Relaxed structures from a DFT study of interstitial In near the interface of amorphous HfO2 on amorphous InGaZn4O7

They can include metastable forms and reference structures, such as a clean host or a free molecule. Learned potentials proposed many of the starting structures, and made any amorphous part.

A periodic cell (Ga22Hf80In23O314Zn88, charge +3), relaxed in HSE06:
527
Lattice="11 11 0 -11 11 0 0 0 26.5684" pbc="T T T"
O -6.634 8.61 0.12
O 4.363 8.572 0.131
O -0.092 7.113 0.557
O 2.933 17.506 0.645
O -0.067 18.128 0.588
O 2.898 6.449 0.65
In 1.52 2.496 0.823
In 1.524 13.538 0.832
O -4.253 8.96 0.923
O -1.3 9.51 0.9
O -1.309 20.503 0.898
O 6.734 8.96 0.954
Zn -3.678 7.1 1.119
Zn 0.155 10.803 1.06
Zn -3.675 18.105 1.147
Zn 0.145 21.791 1.057
O -4.852 5.544 1.303
O -4.852 16.552 1.337
O 1.259 4.443 1.438
Zn -8.159 8.379 1.444
Zn -5.108 12.778 1.437
Zn 5.904 12.776 1.44
Zn 2.832 8.357 1.458
O -9.163 9.969 1.511
O 1.835 9.954 1.523
O -5.849 10.966 1.529
O 1.385 15.484 1.469
In -3.036 10.495 1.598
In 7.958 10.498 1.594
O 5.156 10.964 1.553
O -0.111 1.585 1.993
Zn 4.402 6.039 1.978
O -0.109 12.608 2
Zn 4.406 17.035 1.961
Zn -0.837 7.937 2.195
Zn 3.305 11.05 2.176
Zn -7.689 11.055 2.173
Zn -0.843 18.938 2.22
O -3.171 12.425 2.291
O 7.831 12.425 2.288
Zn -5.48 9.15 2.529
O -8.352 12.871 2.451
O 2.645 12.87 2.451
O -2.086 4.117 2.645
Zn 5.513 9.134 2.568
O -5.567 14.212 2.615
O 5.428 14.219 2.601
Ga -1.678 2.358 2.733
Zn -4.063 4.369 2.668
Ga -1.685 13.362 2.745
O -2.093 15.126 2.681
Zn -4.07 15.371 2.711
O -2.576 7.235 2.778
O -2.576 18.237 2.805
O -6.789 7.811 2.865
O 4.194 7.8 2.883
Zn 1.472 5.154 3.181
Zn 1.487 16.167 3.228
O 3.447 5.402 3.597
O 0.121 6.498 3.645
O -3.961 9.949 3.587
O 7.046 9.945 3.592
O 3.47 16.412 3.604
Zn 0.997 1.841 3.697
Zn 0.994 12.842 3.706
In -7.25 14.211 3.729
In 3.748 14.212 3.719
O 0.121 17.486 3.679
O -0.751 9.161 3.933
O -0.73 20.155 3.931
O -7.007 10.575 4.022
O 3.976 10.565 4.025
In -1.933 5.683 4.095
In -1.945 16.696 4.137
O 1.736 3.516 4.411
Zn -2.792 8.645 4.405
Zn -5.218 11.245 4.402
Zn 5.773 11.218 4.397
O 1.743 14.515 4.432
O -1.022 1.873 4.472
Zn 8.216 8.674 4.463
O -1.037 12.877 4.487
O -3.876 4.866 4.589
Ga 3.59 7.015 4.624
O 2.175 8.34 4.592
O -3.89 15.873 4.634
Ga 3.615 18.046 4.585
O 2.191 19.354 4.592
Zn -0.875 10.943 4.717
Zn 10.156 10.941 4.703
Ga 0.395 7.936 4.773
Ga 0.412 18.935 4.785
O 5.018 13.062 5.023
O -9.712 11.306 5.088
O 1.269 11.3 5.092
O -5.986 13.081 5.053
Ga -8.26 10.03 5.177
Ga 2.718 10.015 5.171
Zn 6.378 14.351 5.428
Zn -4.631 14.367 5.495
O -2.699 7.174 5.653
O -5.942 7.382 5.671
O 5.044 7.377 5.691
O -2.707 18.182 5.691
O -0.93 4.942 5.834
Zn 1.068 4.663 5.885
Zn 1.05 15.663 5.904
O -0.946 15.95 5.88
Zn -4.455 6.142 6.022
Zn -1.412 3.046 6.068
O -2.103 10.435 6.123
O 8.906 10.415 6.086
Zn -1.436 14.049 6.085
Zn -4.47 17.152 6.073
O 2.397 6.072 6.222
O 2.38 17.086 6.216
O 6.003 10.827 6.388
O -4.991 10.865 6.394
Ga 1.208 1.336 6.647
O 0.091 7.92 6.583
O 0.1 18.928 6.589
Zn -5.616 8.986 6.699
Ga 1.183 12.326 6.652
Zn 4.669 12.291 6.747
O 7.782 13.41 6.699
Zn 5.321 8.956 6.784
Zn -6.318 12.331 6.793
O -3.229 13.421 6.759
O 5.403 15.517 6.839
O 0.482 2.979 6.916
O -7.704 9.493 6.893
O 3.258 9.485 6.892
Ga 7.682 11.498 6.916
O 0.454 13.967 6.921
O -5.616 15.511 6.903
Ga -3.318 11.512 6.961
In -1.506 6.533 7.289
Zn -0.835 9.548 7.336
In -1.52 17.55 7.34
Zn -0.821 20.569 7.334
O -8.132 12.122 7.418
O 2.855 12.116 7.405
Zn 3.747 16.308 7.368
Zn 3.73 5.311 7.463
Zn 2.007 7.66 7.543
Zn 2.009 18.683 7.512
O 0.165 0.26 7.719
O 0.127 11.259 7.726
O -3.305 5.481 7.947
O -3.34 16.513 8.014
O -4.631 8.326 8.293
In 6.641 14.629 8.344
O 6.3 8.327 8.377
In -4.389 14.663 8.425
Ga 2.644 10.441 8.477
Ga -8.315 10.454 8.49
O -5.755 13.044 8.54
O 5.266 13.03 8.459
Zn 0.66 3.889 8.704
O -0.295 5.58 8.73
O -1.634 8.391 8.739
O 7.736 11.265 8.722
Zn 0.625 14.887 8.695
O 3.527 17.898 8.746
O -1.616 19.393 8.719
O 3.506 6.873 8.763
O -3.32 11.255 8.775
O 2.605 15.138 8.802
O -0.294 16.59 8.782
O 2.622 4.149 8.931
O 1.47 9.058 8.894
O 1.514 20.062 8.888
Zn 3.315 13.347 9.14
Zn -7.672 13.354 9.232
Ga 0.304 0.917 9.443
Zn -6.341 8.355 9.356
Ga 0.226 11.911 9.449
In -4.22 6.436 9.517
Zn 4.575 8.316 9.581
O -6.772 10.239 9.615
O 4.183 10.241 9.603
Zn -5.236 11.534 9.615
Zn 5.732 11.541 9.576
In -4.25 17.497 9.591
O -0.266 2.583 9.807
In -3.302 9.347 9.801
In 7.693 9.366 9.767
O 2.023 11.767 9.819
O -0.308 13.595 9.82
O -8.903 11.763 9.854
O 5.369 15.91 9.965
O -5.623 15.942 10.081
In -0.135 8.931 10.239
In -0.092 19.909 10.226
O 7.41 14.121 10.347
In 3.31 16.498 10.283
In 3.316 5.556 10.424
O -0.912 10.885 10.415
O 10.19 10.872 10.392
Zn 8.293 12.346 10.408
O -3.628 14.101 10.419
Ga -0.728 5.911 10.456
Zn -2.74 12.324 10.496
Ga -0.689 16.937 10.519
O -4.859 7.988 10.755
O -2.578 6.102 10.861
O 6.186 8.065 10.878
O -2.547 17.134 10.865
O 6.903 11.017 11.037
O 4.065 13.084 10.955
O 0.451 7.159 11.099
O -4.108 10.99 11.14
O -6.941 13.108 11.097
O 0.538 18.161 11.125
Zn 5.595 14.306 11.218
Zn -5.441 14.367 11.352
O -2.042 19.92 11.441
O -2.083 8.867 11.513
In 3.319 11.014 11.485
Zn -2.582 4.259 11.632
O 3.687 7.319 11.601
In -7.602 10.983 11.57
Zn -2.574 15.289 11.56
O -0.56 4.553 11.71
Zn -0.218 2.621 11.76
Zn -0.234 13.647 11.752
O -0.551 15.585 11.794
O 3.751 17.945 11.907
O 1.564 9.93 12.011
O 2.352 15.595 11.985
O 2.403 4.725 12.149
Zn 1.98 8.044 12.117
O -9.309 9.851 12.058
Zn 9.54 10.621 12.241
Zn 2.079 18.988 12.216
Zn -1.565 10.579 12.303
O 9.116 12.588 12.286
Zn 2.716 2.727 12.374
Ga -5.74 7.939 12.385
O -1.867 12.578 12.359
Zn 2.807 13.717 12.407
Zn -2.706 7.337 12.524
Ga 5.136 8.04 12.508
Zn -2.765 18.478 12.464
O -6.248 9.661 12.616
O 4.719 9.845 12.639
Zn 6.46 10.769 12.875
O 1.05 1.843 12.964
Zn -4.621 10.795 13.01
O 1.034 13.023 13.036
O 5.128 14.889 13.029
Zn 0.568 5.47 13.064
Zn 0.726 16.432 13.066
O -5.863 14.99 13.196
Zn 3.733 16.322 13.174
O -4.523 7.008 13.41
O 6.484 7.077 13.353
O 3.638 12.066 13.368
O -7.12 11.86 13.516
O -2.838 15.144 13.493
O -2.845 4.084 13.558
O 1.434 7.153 13.748
Zn 1.087 10.835 13.745
Zn 3.44 4.953 13.82
O -1.433 6.655 13.848
Zn -9.888 10.781 13.771
O 6.614 12.555 13.761
O -1.519 17.789 13.813
O 1.495 18.084 13.839
O -4.345 12.63 13.888
Ga -2.642 13.312 13.9
Ga 8.32 13.262 13.854
Zn -4.584 16.172 13.885
O -0.774 20.951 13.911
O -0.812 9.994 14.005
Zn -4.599 4.934 14.092
Zn -0.254 8.095 14.343
O -3.776 9.574 14.32
O 7.185 9.608 14.264
Zn -0.169 19.09 14.349
O 2.941 3.1 14.403
O -0.053 4.247 14.614
O 4.481 8.152 14.641
Zn 4.072 10.276 14.575
Hf 4.856 13.169 14.554
Zn -6.944 10.222 14.658
Hf -6.145 13.25 14.695
O 2.957 14.156 14.816
O 0.08 15.554 14.848
O 2.232 9.727 14.928
Hf 1.097 2.615 14.987
O -8.793 9.591 15.042
Hf 0.909 13.603 15.002
O 3.685 16.806 14.964
O -6.441 8.339 15.051
Hf -1.873 16.282 15.065
O 9.349 12.554 15.212
O -1.317 13.076 15.203
Hf -1.714 5.24 15.313
Hf 2.581 7.708 15.408
Hf 8.749 10.366 15.369
O 3.014 5.732 15.529
Hf -4.456 7.845 15.465
Hf 6.453 7.915 15.475
Hf -2.217 10.164 15.527
O -3.818 16.974 15.529
O -3.715 5.907 15.578
O -9.973 11.764 15.589
O 1.011 11.784 15.618
Hf 2.674 18.538 15.574
O 5.406 14.761 15.787
O 4.767 11.68 15.943
O 0.643 7.994 16.148
O -2.445 8.283 16.146
O 8.375 8.44 16.144
O -6.176 11.806 16.092
O -5.968 14.824 16.073
O -2.922 14.863 16.205
O 0.618 18.882 16.215
O -2.785 3.788 16.265
Hf 3.494 15.417 16.421
O 7.52 11.495 16.539
O -3.275 11.639 16.463
O -0.757 20.987 16.66
O 1.795 3.25 16.81
O -1.294 17.11 16.833
O -0.734 10.021 16.865
Hf -9.674 10.159 16.907
Hf 1.347 10.229 16.93
O 1.584 14.378 16.885
O 5.37 6.627 17.017
O -5.506 6.679 17.047
O 5.807 9.154 16.977
O -4.851 9.291 17.022
O -1.187 5.987 17.082
O 2.444 17.031 17.073
Hf 3.307 4.617 17.221
O 2.925 8.756 17.173
Hf -2.221 13.242 17.205
In 0.561 16.27 17.195
Hf 8.689 13.1 17.267
Hf -4.464 15.796 17.324
Hf -4.401 4.789 17.366
O -8.051 8.704 17.367
Hf -1.054 19.091 17.413
Hf -0.782 7.931 17.595
Hf 5.815 11.11 17.645
Hf -5.042 11.272 17.662
O -0.781 3.47 18.105
Hf -6.236 8.248 18.057
O -9.119 11.616 18.12
O 1.9 11.719 18.144
O -0.751 14.711 18.124
Hf 4.472 7.963 18.197
O 4.641 15.286 18.191
O -0.887 1.002 18.308
O -3.73 13.922 18.335
O 2.952 6.256 18.4
O -0.895 12.176 18.381
O 7.199 13.951 18.351
Hf 0.88 2.257 18.509
O -6.125 15.322 18.53
O -3.325 5.862 18.745
O 0.574 9.21 18.716
Hf 0.85 13.276 18.654
O -3.351 16.899 18.732
O 0.366 20.141 18.692
O -6.195 10.104 18.91
O -2.292 19.694 18.95
O -2.169 8.675 18.968
O 4.696 9.939 18.974
O -3.496 11.333 19.017
O 7.444 11.362 19.004
O 0.16 17.271 19.094
O 2.294 3.826 19.182
Hf -1.452 5.094 19.179
O 0.14 6.63 19.188
O 5.038 12.554 19.154
O -5.842 12.6 19.269
O 2.08 14.88 19.397
Hf -1.672 16.092 19.457
Hf -1.692 10.647 19.617
Hf 9.279 10.644 19.615
O -5.42 7.52 19.801
O 5.58 7.473 19.879
Hf 4.104 14.341 19.957
Hf 1.766 5.68 20.105
Hf -6.824 14.311 20.131
Hf -3.346 7.694 20.292
Hf 7.587 7.767 20.348
Hf -3.859 13.005 20.342
Hf 7.146 13.056 20.334
O -2.4 3.657 20.429
O 0.589 2.002 20.509
Hf 4.325 11.081 20.543
O -2.468 14.605 20.5
Hf 1.546 16.5 20.504
Hf 1.145 19.893 20.474
Hf 1.133 8.935 20.568
O -8.577 10.38 20.645
Hf -6.623 11.058 20.58
O 0.456 13.063 20.621
O 2.577 18.389 20.635
O 2.659 7.561 20.742
O 2.378 10.467 20.693
O -0.106 4.652 20.772
O -2.064 6.396 20.945
O -2.107 12.131 20.922
O 8.924 12.159 20.865
O 5.807 14.51 21.02
O -2.151 17.447 21.041
O -0.198 10.409 21.079
O 3.268 12.812 21.066
O -0.303 15.692 21.064
O -0.185 21.353 21.058
O -7.68 12.732 21.155
O -5.127 14.447 21.178
O 3.459 4.94 21.267
O -2.715 9.532 21.285
O 8.28 9.556 21.303
O 3.426 15.885 21.324
O 6.094 11.59 21.437
O -4.863 11.552 21.49
Hf -1.014 2.756 21.567
Hf -6.358 7.363 21.659
Hf 4.637 7.426 21.727
O -6.278 9.44 21.815
Hf -1.148 13.729 21.791
O 4.672 9.498 21.87
Hf -9.437 11.821 21.888
Hf 1.557 11.914 21.92
O 0.004 18.846 21.977
O -4.321 7.948 22.15
O -0.087 7.944 22.06
O 6.65 8.038 22.216
O 1.33 5.869 22.358
Hf -0.862 5.889 22.484
O 1.329 16.775 22.546
O -5.346 5.884 22.622
O 5.715 5.912 22.646
Hf -4.402 9.994 22.699
Hf 6.514 10.093 22.732
O 7.718 13.513 22.66
Hf -0.977 16.967 22.721
O -3.175 13.568 22.773
O 1.59 3.07 22.885
Hf -1.107 9.87 22.907
O 1.578 14.043 22.919
Hf -1.127 20.846 22.874
O -0.203 1.118 22.986
O -9.538 9.668 22.979
O 1.463 9.667 22.993
Hf 6.461 15.07 22.95
O -0.217 12.132 23.071
Hf -4.548 15.09 23.056
O -0.796 3.926 23.225
Hf 2.78 4.535 23.173
Hf 2.844 15.45 23.272
O -2.801 5.49 23.43
O 3.543 7.354 23.412
O -0.807 14.948 23.426
O 3.546 18.403 23.362
Hf 1.49 7.642 23.483
O -2.841 16.46 23.533
Hf 1.527 18.651 23.479
O 8.258 10.837 23.596
O -2.749 10.886 23.574
O 4.589 14.404 23.628
O 2.533 11.848 23.728
O -8.518 11.868 23.732
O -6.471 14.484 23.656
O -2.064 19.096 23.7
O -2.2 8.288 23.798
Hf -3.928 7.083 24.111
Hf 7.04 7.11 24.126
O 5.696 11.578 24.234
O -5.314 11.626 24.286
Hf 0.387 2.469 24.538
O -0.108 6.728 24.492
O -4.967 8.908 24.487
O 6.08 8.928 24.53
Hf 0.392 13.484 24.613
O -0.044 17.706 24.571
Hf -3.31 12.471 24.698
Hf 7.69 12.491 24.659
O 2.367 5.684 24.823
O -0.27 9.709 24.808
O -0.294 20.688 24.78
Zn -1.963 4.173 24.921
Hf -6.963 12.847 24.881
Hf 4.072 12.805 24.888
O 2.464 16.676 24.872
Hf -9.195 10.419 24.981
Hf 1.819 10.405 24.976
O 7.118 14.57 24.957
O -3.897 14.545 25.055
Zn -1.964 15.088 25.101
O -1.544 2.091 25.154
O -5.435 6.112 25.237
O 5.556 6.104 25.255
O 2.095 8.408 25.289
O -1.539 13.066 25.267
O 2.093 19.413 25.282
O 2.301 2.932 25.485
Hf 3.848 7.125 25.489
Hf -7.107 7.171 25.455
O 2.36 13.947 25.459
O -0.118 4.134 25.731
Hf -1.193 8.112 25.675
Hf -1.165 19.107 25.7
O -7.393 11.02 25.815
O 3.633 10.998 25.827
O -2.846 6.996 25.908
O -0.058 15.1 25.884
O -2.856 18.071 25.924
O 0.798 0.886 26.018
O 0.852 11.903 26.043
Hf 5.529 10.146 26.131
Hf -5.48 10.175 26.092
O -3.764 11.37 26.349
O 7.237 11.382 26.326
Zn -5.172 15.391 26.326
Zn 5.87 15.392 26.273
Hf 1.024 5.635 26.406
O -6.013 13.614 26.438
O 5.067 13.593 26.405
Hf 1.092 16.671 26.438
